Calculated properties

According to LDA, InAl2Sn (Fm-3m) has a computed energy gap of 0.00 eV. At the GW (G0W0@HSE06) level, ordered Mg0.25Zn0.5Cd0.25Te0.5Se0.5 (Pm) shows a computed energy gap of 1.94 eV. At the AK13 level, K2RbSc3Te6 (Cm) shows a computed energy gap of 1.66 eV. At the PBEsol level, HfTiTaN3 (I4mm) shows a computed energy gap of 0.00 eV.